When WF6 adsorbed on Mo(110)-(2×1)-O with 0.5 ML O in threefold hollows (not dissociated, surface concentration 0.89E14 cm-2) is calculated with r2SCAN+rVV10, the deformation energy of the substrate is 0.50 eV, the E_def(adsorbate) is 2.98 eV, the interaction energy between the deformed adsorbate and the deformed surface is -4.35 eV and the change in nonlocal dispersion energy on adsorption is -0.51 eV. When gaseous TiH3 (name: titanium trihydride) is calculated with PBE0-D3(BJ)//ωB97X-D3(BJ) (remark: not checked against measurements), the IE_v is 8.76 eV, the adiabatic IE with rearrangement upon ionization is 7.04 eV, the electron affinity at the fixed neutral geometry is 0.88 eV, the AEA is 1.19 eV and the E(neutral) − E(anion) at the anion's equilibrium geometry is 1.44 eV. When the reaction In* + 3 F* + Si(CH3)3(OCH3)(g) → In vacancy + InF2(OCH3)(g) + SiF(CH3)3(g) at a top In atom (originally bonded to 3 O and 3 F) on surface-fluorinated bixbyite In2O3(111) (F coverage: 3.4 atoms/nm²) (surface area of 1.78 nm² per cell) is calculated with r2SCAN+rVV10 (remark: this method missed its lab check on which materials etch), the overall ΔE per removed atom is 6.39 eV. When a free-standing slab model of the (010) surface of polar orthorhombic Pmn2_1 HfO2 containing 8 cation layers (indexed with a = 3.4 Å, b = 5.1 Å, c = 3.8 Å, no adsorbates) is calculated with one-shot HSE06 on r2SCAN+rVV10 orbitals and geometries (remark: not checked against measurements; it may have no barrier to the lower form; only metastable), the surface energy (mean of both faces) is 0.80 J m⁻² and the energy with respect to the bulk monoclinic (P21/c) phase is 297.2 meV per cation. When the reaction Zn(HCOO)* + Cl* → Zn vacancy + ZnCl(HCOO)(g) at a top Zn atom (originally bonded to 4 Cl) on δ-ZnCl2(100) (1.82 nm² cell) is calculated with r2SCAN+rVV10 (remark: not checked against measurements), the energy to desorb the etch product is 2.88 eV. When one Ni atom adsorbed on bare β-Mo2N-type tetragonal W2N(001) (no reaction with the surface) is calculated with r2SCAN+rVV10 (remark: this method missed its lab check; rests on an intact structure that is metastable against reacting with the surface; the slab's magnetism may be an artefact; the surface is metastable, as it has a lower form), the atomic binding energy to the surface, referenced to the atom in vacuum (positive if bound) is 4.50 eV. When a C atom (bonded to 3 H and Al, and to Ru of the surface) of intact adsorbed AlMe2Cl on bare (110) face of RuAl (areal coverage of 1.00 per square nanometer) is calculated with PBEsol ΔSCF on r2SCAN+rVV10 geometries (remark: not checked against measurements; at best metastable, as a reacted form is lower), the C 1s binding energy plus the adsorbate-free surface's work function, minus the 1s binding energy of C bonded to 3 H and Al in gaseous AlMe2Cl is -1.34 eV. When Cu_5 cluster on Si(111):H with each top-layer Si atom bonded to one H (minimum-energy configuration found, non-reacted with the surface) is calculated with r2SCAN+rVV10 (remark: this method missed its lab check; a larger cell may hold a lower, longer shape; rests on an intact structure that is metastable against reacting with the surface), the excess energy per atom relative to the bulk metal is 1.54 eV, the E_bind per atom, free-atom reference (positive = stable) is 2.60 eV and the splitting energy into 3-atom + 2-atom adsorbed clusters is 1.86 eV. We ran RPBE//rev-vdW-DF2 on Ru(CH2CHCHCH)(PhEt) adsorbed on Ru(0001) (PhEt: ethylbenzene) (remark: the same calculation in rev-vdW-DF2 missed its lab check) and found that its E_f [reference phases: Ru(s), CH4(g), H2(g)] is 13.55 eV. When the V_O–Sn_Ga pair in β-Ga2O3 (+1 charge state, on the oxygen site coordinated by 3 Ga at 1.84 to 1.94 Å and the gallium site coordinated by 4 O at 1.84 to 1.87 Å) is calculated with r2SCAN meta-GGA, the O Bader charge (mean of 2 atoms, 2.4 Å from defect centre) is -1.29 e, the Ga Bader charge (mean of 2 atoms, 2.6 Å from defect centre) is 1.90 e, the Bader charge on a single O atom at 2.6 Å from the defect centre is -1.30 e, the O Bader charge (mean of 4 atoms, 3.0 Å from defect centre) is -1.30 e, the O Bader charge (mean of 2 atoms, 3.1 Å from defect centre) is -1.29 e and the Bader charge on a single O atom at 3.2 Å from the defect centre is -1.30 e. We ran r2SCAN meta-GGA on Re-segregated Mo(110)/Ru(0001) coincidence interface (1.05 nm² of interface per solute atom, supercell with 15:16 surface cells, rotation angle 24.7°, in-plane strains in Ru of 3% and 0.9%) (remark: not checked against measurements; an idealized interface, with no sites tried inside the Ru) and found that its E_seg,min (from a bulk Mo substitutional site, negative if bound) is -0.11 eV. We ran HSE06 + Boltzmann transport with a constant mean free path on the Y-Mg-Ga compound YMgGa [P-62m] (r²SCAN geometry) (remark: the same calculation in r2SCAN missed its lab check; the mean Hall coefficient's sign depends on the scattering that is assumed; so anisotropic that a polycrystal's value can lie far from the mean) and found that its ordinary R_H at 295 K (H ∥ a, low-field limit, negative if electron-like) is -70.6 ×10⁻¹⁰ m³/C, its low-field ordinary Hall coefficient R_H at 295 K for B ∥ c is 111 ×10⁻¹⁰ m³/C and its direction-averaged ordinary low-field Hall coefficient R_H at 295 K (negative for electrons) is -10.1 ×10⁻¹⁰ m³/C. When an adlayer of Cp on Ni/Si-terminated NiSi(010) (axes b < a < c) (in-plane cell area 1.73 nm²) is calculated with rev-vdW-DF2, the electron work function at a surface coverage of 0.6 nm⁻² is 4.53 eV, the Δq_Bader per adsorbate (mean, negative for electron gain) at 0.6 nm⁻² is -1.72 e, the electron work function at a surface coverage of 1.2 nm⁻² is 4.19 eV, the Δq_Bader per adsorbate (mean, negative for electron gain) at 1.2 nm⁻² is -1.75 e, the electron work function at a surface coverage of 1.7 nm⁻² is 3.86 eV and the Δq_Bader per adsorbate (mean, negative for electron gain) at 1.7 nm⁻² is -1.65 e. When thermal atomic layer deposition of iridium on Ir(211) with Ir(acac)(CO)2 followed by O3 and then H2 (doses: 10 Pa for 2 s then 100 Pa for 10 s then 100 Pa for 10 s, with 5 s purges, acac: acetylacetonate) is calculated with a mean-field microkinetic model on optB88-vdW//rev-vdW-DF2 (worse than guessing on published processes) (remark: this model missed its lab check; every site acts as a step edge in the model; the precursor already loosens a ligand as it lands; the model has no sink for the precursor's carbon, so any that stays limits growth), the bottom of the ALD process temperature window, scan of 50–400 °C is 175 °C. We ran DFT (PBEsol) on the band of the Hf-Cl stretch of Cl bonded to Hf (the higher in wavenumber of 2 such; one mode per cell) at the reacting site after the step O-H* + HfCl4 → O-HfCl3* + HCl on Ge(100)-(2×1) surface made up of H–Ge–Ge–OH dimers with all OH groups on one side of the row (in-plane cell area of 1.3 nm²) (remark: the product may have lower forms) and found that its harmonic frequency ω is 375 cm^-1. We ran r2SCAN+rVV10 on polar orthorhombic (space group No. 29) Hf0.5Zr0.5O2 with Ge on 3.12% of cation sites and uncompensated V_O on 3.12% of the O sublattice (0 GPa, one Zr16Hf15GeO62 quasirandom supercell, spatially uniform +P to −P switching, cross-plane oxygen motion through Pbcm) (remark: this method missed its lab check; real films switch at far lower fields) and found that its intrinsic coercive field from the maximum slope of the switching path, forward is 13.3 MV/cm and its ideal coercive field from the steepest point of the switching energy profile, backward is 13.5 MV/cm. We ran ωB97M-V//ωB97X-D3(BJ) on gaseous TiCl(OMe) (name: chloro(methoxo)titanium) (remark: the singlet is spin-contaminated, so the true gap is probably about twice this) and found that its electronic energy of the singlet state with respect to the triplet state is 0.32 eV. We ran rev-vdW-DF2//PBE0-D3(BJ) on the gas-phase reaction Hf(CH3)2Cp2 → Hf(CH2)Cp2 + CH4 (remark: not checked against measurements) and found that its reaction enthalpy at 298 K is 159.6 kJ/mol. When the Mo + Cd system (two neutral atoms in free space) (ΔE = E_pair − ΣE_atom, lowest electronic state identified) is calculated with scalar-relativistic PBE0 (remark: not checked against measurements), the E_int at R = 0.35 Å is 8076.1 eV, the E_int at R = 0.4 Å is 5545.9 eV, the E_int at R = 0.45 Å is 3944.1 eV, the E_int at R = 0.5 Å is 2905.2 eV, the E_int at R = 0.6 Å is 1670.0 eV and the E_int at R = 0.7 Å is 981.2 eV. When AlN (wurtzite), Mg content 16.7% and Zr content 16.7% of cation sites ((0001) film, ε_xx = ε_yy = +1%, single SQS cell (Al32Mg8Zr8N48)) is calculated with r2SCAN meta-GGA (remark: the same calculation in r2SCAN+rVV10 missed its lab check), the k_t^2 is 21.4 %. We ran rev-vdW-DF2 on Ru(OH) on the Ru/Si-terminated CsCl-type RuSi(110) surface and found that its net adsorbate charge (Bader partitioning of the electron density) is -0.72 e, its ΔΦ upon adsorption (1 adsorbate per 0.97 nm²) is 0.04 eV and its highest harmonic vibrational frequency of the adsorbate is 3630 cm^-1. When Cl atom elimination from ZnCl(NC4H8) upon gas-phase electron capture to leave the Zn(NC4H8)⁻ anion (ligand: pyrrolidino) is calculated with PBE0-D3(BJ)//ωB97X-D3(BJ) (remark: not checked against measurements), the thermodynamic energy threshold E_thr at 0 K is 3.18 eV. When a Ga atom (bonded to 4 O and 1 H; to 4 O without the defect; 1.96 Å from the defect) at interstitial H (charge -1; as H on metal; nearest metals Zn at 1.6 Å, Ga at 2.0 Å, Zn at 3.0 Å, Zn at 3.1 Å and In at 3.2 Å) in InGaZnO4 in a low-density amorphous state at 5.53 g/cm³ is calculated with r2SCAN meta-GGA (remark: such values missed their lab check; a learned potential made the glass; usually not the lowest form at this charge), the C_Q(⁷¹Ga) is -23.2 MHz and the electric-field-gradient (EFG) asymmetry η is 0.46. We ran r2SCAN on r2SCAN+rVV10 geometries on a C atom (in C6H15O3Si; bonded to 2 H, O and C; one of 3 alike) of the adsorbed product of the step O-H* + Si(OEt)4 → O-Si(OEt)3* + EtOH on α-cristobalite SiO2(101) with 4.9 single silanols per nm² (coverage 0.61 per nm²) (remark: the product may have lower forms) and found that its ground-state partial charge on C from Bader analysis is 0.51 e, its Bader atomic charge q(C) in the core-hole final state, hole charge counted is -0.53 e, its Bader electrons gained by the adsorbate upon core-hole creation (overestimates the charge transfer) is 0.06 and its spread of initial-state C 1s binding-energy shifts over like sites (maximum minus minimum) is 0.12 eV.